r²SCAN predicts that hexagonal MnSb has a highest mode slope of 7.1 cm-1/GPa, a highest mode Gruneisen parameter of 1.60, a least Gruneisen parameter of modes from 50 cm-1 of 1.5 and a bulk modulus of 53 GPa. HSE06 with spin–orbit coupling predicts that Ca2MgBi2 (space group Cmc21) has a undoped conductivity over relaxation time (300 K) of 0.019 ×10¹⁸ per Ω m s, a undoped conductivity over relaxation time (600 K) of 0.35 ×10¹⁸ per Ω m s and a undoped conductivity over relaxation time (900 K) of 1.2 ×10¹⁸ per Ω m s. HSE06 with spin–orbit coupling predicts that free holes in lanthanum indium telluride (LaInTe₂) (space group Amm2) has a highest power factor over relaxation time (300 K) of 6.7 ×10¹⁰ W/(m K² s), a highest power factor over relaxation time (600 K) of 26 ×10¹⁰ W/(m K² s) and a highest power factor over relaxation time (900 K) of 52 ×10¹⁰ W/(m K² s). r2SCAN with spin–orbit coupling predicts that Bi₄Te₅Se (space group C2/m) (remark: The undoped crystal's own electrons and holes change the coefficient by 10 μV/K or more up to 10²¹ per cm³ at 300 K, up to 10²¹ at 600 K and up to 10²¹ at 900 K, and the second set's often at heavier doping and lower temperature too. Those values, of which some even have their sign reversed, hang on the overlap, and on giving electrons and holes the same relaxation time. r2SCAN can close a real gap. HSE06 gives these bands no gap) has a undoped conductivity over relaxation time (third, 300 K) of 3.5 ×10¹⁸ per Ω m s, a undoped conductivity over relaxation time (third, 600 K) of 4.6 ×10¹⁸ per Ω m s and a undoped conductivity over relaxation time (third, 900 K) of 5.9 ×10¹⁸ per Ω m s.